Computed values

| Compound | Case | Theory | Remark | Result |
|---|---|---|---|---|
| amorphous HfO2 with 6.7 OH/nm² | reaction O-H* + HfCp2Me2 → O-Hf(C5H5)2Me* + CH4 (HfCp2Me2 = bis(cyclopentadienyl)dimethylhafnium) at a full inhibitor layer of bis(dimethylamino)dimethylsilane (bound by SiMe2(NMe2)2 + H* → SiC4H12N* + C2H7N; 1.7 per nm²), less one molecule per cell,, 1.19 nm² cell, gas at 10 Pa | transition-state theory on rev-vdW-DF2//r2SCAN+rVV10 | not checked against measurements; one patch of a glass that a learned potential made; with estimated vibrations | Arrhenius activation energy of the reaction from the adsorbed state (250 °C) 1.02 eV; log10 of the rate constant of the reaction from the adsorbed state in s⁻¹ (250 °C) 1.0; log10 of the reverse rate constant in s⁻¹ (250 °C) -11.2; Arrhenius activation energy of desorption of the gaseous product (250 °C) 0.10 eV; log10 of the rate constant of desorption of the gaseous product in s⁻¹ (250 °C) 12.0; log10 of the reaction probability per collision (250 °C) -8.2 |
| amorphous Al2O3 with 7.2 OH/nm² | reaction O-H* + MoCl5 → O-MoCl4* + HCl at a full inhibitor layer of hexafluoroacetylacetone (enol) (bound by Hhfac + OH* → C5HO2F6* + H2O; 2.7 per nm²), 1.11 nm² cell, gas at 10 Pa | transition-state theory on r2SCAN+rVV10 | not checked against measurements; one patch of a glass that a learned potential made; the slab has a lower form; with estimated vibrations | Arrhenius activation energy of the reaction from the adsorbed state (400 °C) 2.07 eV; log10 of the prefactor of the reaction from the adsorbed state in s⁻¹ (400 °C) 10.3; log10 of the rate constant of the reaction from the adsorbed state in s⁻¹ (400 °C) -5.2; log10 of the reverse rate constant in s⁻¹ (400 °C) 9.4; log10 of the reaction probability per collision (400 °C) -19.1 |
| clean W(110) surface | reaction HfCp(NMe2)3 → C11H22HfN3* + H* (by C-H scission; HfCp(NMe2)3 = (cyclopentadienyl)tris(dimethylamido)hafnium) at a full inhibitor layer of methanethiol (bound by MeSH → CH3S* + ½ H2; 8.1 per nm²), 1.48 nm² cell, gas at 10 Pa | transition-state theory on optB88-vdW//r2SCAN+rVV10 | not checked against measurements; with estimated vibrations | Arrhenius activation energy of the reaction from the adsorbed state (250 °C) 3.69 eV; log10 of the rate constant of the reaction from the adsorbed state in s⁻¹ (250 °C) -27.3; log10 of the reaction probability per collision (250 °C) -38.8 |
| amorphous Si3N4 with 4.3 NH2 and 4.3 NH per nm² | reaction N-H* + Ru(EtCp)(dmpd) → N-Ru(EtCp)* + Hdmpd (Ru(EtCp)(dmpd) = (2,4-dimethylpentadienyl)(ethylcyclopentadienyl)ruthenium) at a full inhibitor layer of acetylacetone (enol) (bound by Hacac + NH2* → C5H7O2* + NH3; 3.4 per nm²), less one molecule per cell,, 1.16 nm² cell, gas at 10 Pa | transition-state theory on rev-vdW-DF2//r2SCAN+rVV10 | not checked against measurements; a higher saddle may lie on the way; crowded by its periodic images; from a constrained structure, not a true saddle; its edge-sharing tetrahedra may be unusually reactive; one patch of a glass that a learned potential made; the constraint may raise the top; the slab has a lower form; with estimated vibrations | Arrhenius activation energy of the reaction from the adsorbed state (250 °C) 2.94 eV; log10 of the rate constant of the reaction from the adsorbed state in s⁻¹ (250 °C) -14.0 |
| model native oxide of Cu: Cu2O(100), bridging OH coverage 5.6 per nm² | reaction O-H* + Mo(cht)(CO)3 → O-Mo(CO)3(cht·H)* (Mo(cht)(CO)3 = tricarbonyl(cycloheptatriene)molybdenum), 1.43 nm² cell, gas at 10 Pa | transition-state theory on optB88-vdW//r2SCAN+rVV10 | r2SCAN+rVV10 missed its lab check on sticking probabilities; a higher saddle may lie on the way; with estimated vibrations | Arrhenius activation energy of the reaction from the adsorbed state (250 °C) 0.67 eV; log10 of the rate constant of the reaction from the adsorbed state in s⁻¹ (250 °C) 5.3; log10 of the reverse rate constant in s⁻¹ (250 °C) 9.0; log10 of the forward rate per site in s⁻¹, ignoring the reverse reaction (250 °C) 0.0 |
| methylated amorphous SiO2 (a model of SiOCH), with 2.8 Si-CH3 and 1.4 OH per nm², carrying the product of O-H* + Ru(C6H6)(chd) → O-Ru(C6H6)(chd·H)* | reaction Ru(C6H6)(chd·H)* + H2 → Ru(chd·H)(H2)* + C6H6 (with further changes of bonds), 1.45 nm² cell, gas at 10 Pa | transition-state theory on optB88-vdW//r2SCAN+rVV10 | not checked against measurements; a lower path may exist; one patch of a glass that a learned potential made; the slab may have a lower form | Arrhenius activation energy of the reaction from the adsorbed state (250 °C) 1.13 eV; log10 of the rate constant of the reaction from the adsorbed state in s⁻¹ (250 °C) 1.3; log10 of the reaction probability per collision (250 °C) -11.5 |
| clean Mo(110) surface | reaction thiophene → C4H4S* (with its ring open), 1.12 nm² cell, gas at 10 Pa | transition-state theory on rev-vdW-DF2//r2SCAN+rVV10 | this method missed its lab check on sticking probabilities; the saddle may be that of another motion | Arrhenius activation energy of the reaction from the adsorbed state (250 °C) 0.07 eV; log10 of the rate constant of the reaction from the adsorbed state in s⁻¹ (250 °C) 11.9; log10 of the reverse rate constant in s⁻¹ (250 °C) -1.6; log10 of the reaction probability per collision (250 °C) 0.0 |
| pristine (100) surface of TiN | reaction [C4H9S]* + MoCp2H2 → H* + [C4H9S]MoH(C5H5)2 (MoCp2H2 = bis(cyclopentadienyl)dihydridomolybdenum) at a full inhibitor layer of butanethiol (bound by BuSH → C4H9S* + ½ H2; 5.6 per nm²), 1.78 nm² cell, gas at 10 Pa | transition-state theory on rev-vdW-DF2//r2SCAN+rVV10 | not checked against measurements; from a constrained structure, not a true saddle; the reference layer relaxed to a lower form; with estimated vibrations | Arrhenius activation energy of the reaction from the adsorbed state (250 °C) 4.61 eV; log10 of the rate constant of the reaction from the adsorbed state in s⁻¹ (250 °C) -32.2; log10 of the reaction probability per collision (250 °C) -46.9 |
| bare Ru(0001) | reaction HfCpCl3 → Hf(C5H5)Cl2* + Cl* (HfCpCl3 = trichloro(cyclopentadienyl)hafnium) at a full inhibitor layer of bis(dimethylamino)dimethylsilane (bound by SiMe2(NMe2)2 → SiC6H17N2* + ½ H2; 1.9 per nm²), less one molecule per cell,, 1.57 nm² cell, gas at 10 Pa | transition-state theory on optB88-vdW//r2SCAN+rVV10 | not checked against measurements; with estimated vibrations | Arrhenius activation energy of the reaction from the adsorbed state (250 °C) 0.19 eV; log10 of the rate constant of the reaction from the adsorbed state in s⁻¹ (250 °C) 11.3; log10 of the reverse rate constant in s⁻¹ (250 °C) 10.1; log10 of the forward rate per site in s⁻¹, ignoring the reverse reaction (250 °C) 4.1 |
| clean Pt(111) surface | reaction MoCl5 → MoCl4* + Cl* at a full inhibitor layer of bis(dimethylamino)dimethylsilane (bound by SiMe2(NMe2)2 → SiC6H17N2* + ½ H2; 1.2 per nm²), 1.67 nm² cell, gas at 10 Pa | transition-state theory on optB88-vdW//r2SCAN+rVV10 | not checked against measurements; its electronic state is in doubt; with estimated vibrations | Arrhenius activation energy of the reaction from the adsorbed state (400 °C) 0.17 eV; log10 of the rate constant of the reaction from the adsorbed state in s⁻¹ (400 °C) 12.0; log10 of the reverse rate constant in s⁻¹ (400 °C) 11.4; log10 of the forward rate per site in s⁻¹, ignoring the reverse reaction (400 °C) 4.1 |